Calculated properties

We ran r²SCAN on the (001) surface plane of CdGa2GeO6 in C2/c, no. 15 (5.2 Å thick film) and found that its surface energy σ is 1.0 J/m^2.